Q: What does DFT-PBEsol give for the (11-20) surface of Li2PbF6 (P-31m) (7.6 Å film)?
A: The E$_{vac}$ − E$_{CBM}$ is 7.32 eV.